Simulation summary

PBEsol on HSE06 geometries gives the complex formed by iron at the gallium position and sulfur at the oxygen position (FeGa–SO) in β-gallia in C2/m (charge 0, spin 5/2, on the O site with 3 Ga at a mean 1.91 Å and the Ga site with 6 O at a mean 2.00 Å, about C1 symmetry, nucleus: Ga with 4 O at 1.83 to 1.86 Å, 3.35 Å from the atom with the most spin) (remark: the isotropic part lacks core polarization) a ⁶⁹Ga isotropic hyperfine coupling of 10.9 MHz and a dipolar hyperfine coupling T(⁶⁹Ga) (A∥ = A_iso + 2T) of 0.83 MHz.
r²SCAN+rVV10//rev-vdW-DF2 gives the reaction Ru(C2H5)Cp(CO)2* + O* → Ru(cyclo[CCHCHCHCH])(C2H5)(CO)2* + OH* on Ru(10-11) (remark: the same calculation in rev-vdW-DF2 missed its lab check) an activation barrier from reactants adsorbed at infinite separation of 0.99 eV.
ωB97M-V/SMD//B3LYP-D4 with no outer waters predicts that the monocation [Cd(C2H7NO)(OH)(H2O)4]⁺ in water solution (octahedral, singlet, ligand bound by 1 amine N, protonated at alcohol O; ligand, in any protonation state: ethanolamine) has a q_IAO(Cd) of 1.55 e, an intrinsic atomic orbital charge on the ethanolamine ligand of 0.04 e, a hydroxide ligand IAO charge of -0.73 e, an average net charge per water ligand from IAO population analysis of 0.03 e and an IAO partial charge of the most positively charged hydrogen atom of 0.428 e.
r2SCAN predicts that the complex formed by titanium at the zirconium position and yttrium at the zirconium position (TiZr–YZr) in m-zirconium oxide (q = -1) has a Bader atomic charge at a single O site (distance to defect centre: 0.7 Å) of -1.22 e, a Bader atomic charge at a single O site (distance to defect centre: 2.3 Å) of -1.27 e, a Bader atomic charge at a single O site (distance to defect centre: 2.4 Å) of -1.24 e, a Bader atomic charge at a single O site (distance to defect centre: 2.5 Å) of -1.37 e, an O Bader charge averaged over 2 atoms located 3.0 Å from the center of the defect of -1.33 e and a Bader atomic charge at a single O site (distance to defect centre: 3.1 Å) of -1.31 e.
r2SCAN predicts that an O atom (bonded to 2 In and 1 Ga; to 3 In and 1 Ga without the defect; 2.70 Å from the defect) at an O vacancy (charge +2; the missing O was bonded to 2 In and 1 Ga; nearest metals Ga at 2.1 Å, In at 2.5 Å, In at 2.7 Å, In at 3.1 Å and In at 3.2 Å) in amorphous In-Ga-O with In:Ga = 3:1 (remark: such values missed their lab check; a learned potential made the glass; the sign means little, as η is near 1) has a NQCC C_Q for ¹⁷O of 5.00 MHz and an EFG tensor asymmetry of 0.94.
r²SCAN ΔSCF on r²SCAN+rVV10 geometries predicts that a surface O atom (bonded to H and 3 La; 0.5 Å above the adsorbate-free surface's top heavy atom) beside reacted HF (split into F (on La) and H (on O)) on bare hexagonal La2O3(0001) (coverage 0.83 per nm²) (remark: its lab check passed, but had no case like this; the substrate's O line converged slowly; other products may be lower; a little less sure, as it converged slowly) has a XPS chemical shift of O 1s from the substrate component of 2.73 eV and a relaxation contribution to the O 1s chemical shift with respect to the substrate peak of 1.41 eV.
LAK with a full core hole on r²SCAN geometries predicts that an O atom (neighbours Ga at 1.85 Å (which has 4 O), Ga at 1.86 Å (5 O), Zn at 2.01 Å (5 O)) in amorphous Ga-Zn-O with Ga:Zn = 5:1 (quenched structure 1 without defects, reorganized into a lower-energy form, spectrum broadened by 1 eV, energy scale aligned using the measured ZnO peak) (remark: not checked against measurements; a learned potential made the glass) has an O K-edge absorption cross section at the 1st of 3 peaks of 1.17 Mb, an O K-edge absorption cross section at the 2nd of 3 peaks of 1.04 Mb and an O K-edge XANES intensity at the top of peak 3 of 3 (as a cross section) of 0.38 Mb.
harmonic transition-state theory on optB88-vdW//rev-vdW-DF2 predicts that the reaction Ni(CH2CHCH2)(Cp)* → Ni(CH2CCH2)(Cp)* + H* on Si-terminated NiSi2(111) precovered with 7.8 Cl per nm² (A = 1.15 nm²) (remark: the same calculation in rev-vdW-DF2 missed its lab check on clean surfaces' barriers; the surface itself rearranges; the layer rearranges into a higher form than its reference, and a lower one may exist; may be too fast, as any rise to the separated fragments isn't counted) has a log10 k_f(200 °C) in s⁻¹ of -19.2, a log10 k_f(300 °C) in s⁻¹ of -13.8, a log10 k_f(400 °C) in s⁻¹ of -9.9 and a common logarithm of the reaction probability per surface collision from the gas phase at 300 °C, layer blocking not included of -23.8.
r²SCAN+rVV10 predicts that initially bare Mo(100), after adsorbing 5.1 Br per nm² (0.79 nm² cell) (remark: from a provisional projection; r2SCAN+rVV10's magnetism here may be an artefact) has an average back-bond ICOHP to Mo before surface modification (bonds that stay intact, surface Mo that receives 1 added Br) of -2.18 eV and a mean ICOHP of the intact Mo–Mo back bonds after modification, for surface Mo bonded to 1 added Br of -2.12 eV.
rev-vdW-DF2 gives the reaction Si2Cl6* → 2 SiCl3* on Si-terminated tetragonal MoSi2(112) precovered with 3.2 N(CH3)2 per nm² (1.24 nm² cell) (remark: this method missed its lab check on clean surfaces' barriers; DFT didn't follow the whole path; further bonds break past the saddle) a reaction barrier measured from the adsorbed reactant of 1.67 eV and a transition-state energy referenced to the vapour-phase reactant of 1.09 eV.
HSE06-D3(BJ)//r²SCAN+rVV10 with a ωB97M-V cluster correction predicts that the reaction N-Ta(NH2)(NMe2)3* + NH3 → N-Ta(NH2)2(NMe2)2* + HNMe2 (co-reactant's ligand exchange; following N-H* + Ta(NMe2)5 → N-Ta(NMe2)4* + HNMe2 and then N-Ta(NMe2)4* + NH3 → N-Ta(NH2)(NMe2)3* + HNMe2; the grafted Ta is bonded to one NH of the surface) on (0001) face of β-Si3N4 bearing 6.0 NH2 and 6.0 NH per 100 Å² (simulation cell of area 1.50 nm²) (remark: not checked against measurements) has a reactant adsorption energy (negative if bound) of -0.45 eV, a ΔE_rxn (separated reactants → separated products) of -0.01 eV, a net energy change for adsorption plus surface reaction, starting from separated reactants and excluding product desorption of -0.05 eV and an energy required to desorb the gaseous product of 0.04 eV.
HISS predicts that a Si dangling bond (backed by three O) near the interface of SiO2 on the polar faces of 4H-SiC (4.6 Å into the amorphous SiO2 from interface 1, the Si face, (0001), of 4H-SiC against SiO2, total charge 0, reaction: Si• + H2S → Si-SH + H) (remark: one path at one site in one model; an end point may not be fully relaxed; not checked against measurements) has an E_TS relative to neutral DB + H2S(g) of 0.60 eV and a formation energy of the final state from the neutral dangling bond and gas-phase H2S of 0.44 eV.
ωB97M-V//ωB97X-D3(BJ) gives Ir(Me-amd)(CO)2 + O → Ir(CH3NC(CH3)NCH2)(CO)2 + OH in the gas phase (Me-amd: N,N'-dimethylacetamidinate) (remark: this method missed its lab check on activation energies) a 298 K activation enthalpy for the triplet channel measured from the separated-reactant asymptote of -53.7 kJ/mol.
ωB97M-V//ωB97X-D3(BJ) predicts that the gas-phase ion-pair formation e⁻ + HfMe(NMe2)2 → HfMe(NMe2)⁻ + NMe2⁺ (rearranged) + e⁻ (remark: not checked against measurements) has a thermodynamic threshold energy at 0 K of 9.43 eV.
r²SCAN+rVV10 gives a bilayer of GaSe-type Ga2SSe (S-Ga-Ga-Se from the bottom) on HfS2 with its upper layer shifted 5/6 of the cell's long diagonal from AbC CbbC stacking (bottom-to-top lettering, capital letters mark anions, one common strained lattice for all layers, AbC AccA registry at 1/3) (remark: not checked against measurements) an energy relative to AbC AccA stacking of 45.06 meV per unit cell, a distance from the top atomic plane of the lower layer to the bottom atomic plane of the upper layer of 3.457 angstrom and an electrostatic potential step Δφ across the slab (vacuum above minus below) of 276.7 mV.
transition-state theory on HSE06-D3(BJ) on r²SCAN+rVV10 geometries gives a single O atom on free-standing graphene with a six-atom, one-ring hole whose 6 edge atoms are each terminated by one F (remark: not checked against measurements; only between two bound sites, not for getting free; rough, by a factor of ten or more; no tunnelling) a decimal logarithm of the 25 °C crossing rate in s⁻¹ over the through-sheet barrier from the as-landed state of -11.2 and a decimal logarithm of the 400 °C crossing rate in s⁻¹ over the through-sheet barrier from the as-landed state of 2.3.
HSE06 on r²SCAN geometries gives the O atom (of those within 4 Å) whose 1s level changes most at an O vacancy (charge +2) in a-In–Ga–Zn–O with cation ratio In:Ga:Zn = 5:1:6 (remark: such values missed their lab check; a learned potential made the glass; some sites aren't minima in HSE06; some sites include a lasting rearrangement of the glass) a mean absolute nuclear quadrupole coupling constant C_Q of oxygen-17 across 28 sites of 3.40 MHz, a smallest magnitude of C_Q = e²qQ/h for ¹⁷O among 28 sites of 1.00 MHz, a 28-site maximum of the magnitude of C_Q = eQV_zz/h for O-17 of 6.14 MHz, a standard deviation (1σ) of the magnitude of the ¹⁷O quadrupolar coupling constant C_Q over 28 sites of 1.44 MHz, a ¹⁷O C_Q magnitude (mean of the 3 sites with 2 In and 1 Zn neighbors) of 4.63 MHz and a magnitude of the ¹⁷O quadrupole coupling constant C_Q (e²qQ/h), mean of 3 sites bonded to 4 In of 2.69 MHz.
RPBE//rev-vdW-DF2 gives RuO4 adsorbed on Ru/Si-terminated CsCl-type RuSi(110) precovered with 4.1 I per nm² (0.97 nm² cell) (remark: the same calculation in rev-vdW-DF2 missed its lab check on clean surfaces; the surface itself rearranges; the layer rearranges into a higher form than its reference, and a lower one may exist) an adsorption energy, with more negative values meaning stronger binding of -1.47 eV and an adsorption energy relative to that on the clean surface (positive = destabilized) of 1.68 eV.
r2SCAN predicts that C trapped at a vacancy of Al in Mo3Al in Pm-3n (C next to 6 Mo) (remark: not checked against measurements) has a binding energy E_b between the vacancy and the C interstitial (zero-point vibrations omitted, positive if binding is favourable) of 1.94 eV and a binding energy E_b between the vacancy and the C interstitial (zero-point vibrations included, positive if binding is favourable) of 1.99 eV.
r²SCAN+rVV10 predicts that the band of the symmetric C-H stretch of CH3 bonded to Ir (one mode per cell) at the reacting site after the step SiMe3* → SiMe2* + Me* (earlier: SiMe3(NMe2) dissociates at its bond to NMe2) on bare Ir(111) surface (simulation cell of 1.0 nm²) (remark: the product may have lower forms) has a mean length of the bonds involved in the stretch of 1.093 angstrom and a bond-parallel Cartesian force constant k_∥ between the two bonded atoms of 30.1 eV/Å².
r²SCAN + transition-state theory predicts that interstitial H in amorphous In-Sn-Zn oxide (In:Sn:Zn = 4:1:1) (150-atom sample no. 2) (remark: a learned potential made the glass; not checked against measurements) has a D(H⁺)/D(D⁺) at 100 °C of 1.6, a D(H⁺)/D(D⁺) at 200 °C of 1.6, a D(H⁺)/D(D⁺) at 300 °C of 1.6 and a D(H⁺)/D(D⁺) at 400 °C of 1.5.
r²SCAN+rVV10 gives magnesium and titanium co-doped GaN, hexagonal BN-like polymorph with planarity enforced, 8.33% and 8.33% of cation sites respectively (on a wurtzite-phase (0001) template at +2% epitaxial strain, single quasirandom Ga40Mg4Ti4N48 supercell) an effective coordination number of nitrogen of 3.4 and an average bond distance of N to its bonded neighbors of 1.911 angstrom.
PBEsol predicts that polar orthorhombic (Pca21) Hf0.5Zr0.5O2 with La on 12.5% of the cation sites and Mo on 6.25% of the cation sites (stress-free, one quasi-random Hf13Zr13La4Mo2O64 cell, single domain, axis 1 the long one and 3 along the polarization as counted from fluorite) (remark: not checked against measurements) has an elastic tensor component C11 of 262 GPa, an elastic tensor component C22 of 323 GPa, an elastic tensor component C33 of 325 GPa, an elastic tensor component C23 of 124 GPa, an elastic tensor component C13 of 93 GPa and an elastic tensor component C12 of 114 GPa.
ωB97M-V/SMD//B3LYP-D4 with no outer waters gives [Y(C6H4O2)2(H2O)4]⁻(aq) (square antiprismatic, singlet, ligand bound by 4 phenolic O; ligand, in any protonation state: catecholate) an E_HOMO of -6.995 eV, an ε_LUMO (orbital may be diffuse) of 0.650 eV, an implicit solvation energy of -334.1 kJ/mol and a dipole moment relative to the centre of mass of 13.06 D.
LAK on r²SCAN geometries gives an O atom (bonded to 1 In, 1 Ga and 2 Zn; 3.11 Å from the defect) at an O vacancy holding one H (charge -1; as H on metal; the missing O was bonded to 2 In and 1 Zn; nearest metals In at 1.5 Å, In at 1.8 Å, Zn at 2.1 Å, Ga at 3.3 Å and Zn at 3.5 Å) in amorphous InGaZnO4 of low density (5.24 g/cm³) (remark: such values missed their lab check; a learned potential made the glass; it may ionize in a larger cell; metals trap two of the electrons, and in HSE06 such forms are almost never as stable as charge +1) a NQCC C_Q for ¹⁷O of 1.56 MHz.
r²SCAN+rVV10 predicts that ferroelectric t-PbTiO3(001) (P4mm) between (001)-oriented iron plates with no voltage across them (17 cation planes with PbO outermost, Fe in the bcc structure strained to the film's in-plane cell, sharp-interface monodomain model) (remark: not checked against measurements) has a minimum principal strain of the electrode matched to the film (tensile positive) of -4.0 % and a major principal strain imposed on the electrode to fit the film (positive in tension) of -4.0 %.
rev-vdW-DF2//r²SCAN+rVV10 predicts that the reaction Sn* + 4 F* + 4 Si(CH3)3(OCH3)(g) → Sn vacancy + Sn(OCH3)4(g) + 4 SiF(CH3)3(g) at a top Sn atom (originally bonded to 5 O and 1 F) on fluorinated rutile SnO2(110), with 9.3 F per nm² (1.29 nm² cell) (remark: r2SCAN+rVV10 missed its lab check on which materials etch; sensitive to the slab's thickness) has a total reaction energy per atom removed of 3.79 eV.
TASK predicts that a regular Ge-Ge bond with added N near the interface of GeO2 on Ge(001) (1.1 Å into the Ge from interface 1) (remark: one site in one model; a metastable level in HSE06; the defect moves or rebonds away from this site; includes a wider rearrangement of the stack; the same calculation in HSE06 missed its lab check) has a Fermi energy relative to the Ge VBM at which charge states +1 and 0 are equally stable of 0.08 eV.
TASK on r²SCAN geometries gives In-site-doped In2O3 (Ia-3) with [Ge]/([Ge] + [In]) = 1.56% (4.8×10²⁰ cm⁻³) (periodically repeated neutral dopants, site with 6 O neighbors and point symmetry -3, r2SCAN lattice constants of the pristine host, no SOC) (remark: not checked against measurements; another form is close in energy, and other methods may prefer it) a no. of mobile electrons per dopant atom of 1.
PBEsol ΔSCF on r²SCAN+rVV10 geometries predicts that an N atom (in C8H24N4Ta; bonded to 2 C and Ta, and to Hf of the surface) of the adsorbed product of the step O-H* + Ta(NMe2)5 → O-Ta(NMe2)4* + HNMe2 on OH-terminated amorphous HfO2 (6.7 OH nm⁻²) (surface coverage 0.84 nm⁻²) (remark: its lab check passed, but had no case like this; one small patch, and a learned potential made the glass; the product may have lower forms) has a N 1s core-level binding energy (CLBE, from the surface's pre-adsorption vacuum level, aligned to one measured peak) of 402.98 eV.
PBEsol on HSE06 geometries predicts that the complex formed by molybdenum at the indium position and an oxygen interstitial (Mo_In–O_i) in bixbyite indium sesquioxide in Ia-3 (charge 0, spin 1/2, on the In site with 6 O at a mean 2.19 Å, about C1 symmetry, nucleus: Mo with 7 O at 1.80 to 2.38 Å, part of the defect and with the most spin) (remark: not checked against measurements) has a ⁹⁵Mo quadrupolar coupling constant C_Q of -7.12 MHz.
rev-vdW-DF2 predicts that the saddle point for N migration into the Nb(110) surface (1.6 × 10¹⁴ N atoms/cm², between the preferred subsurface site in the top 2.15 Å and the preferred site 2.15–4.3 Å deep) has a maximum host-atom displacement of 0.24 angstrom and an E_strain(host) of 0.77 eV.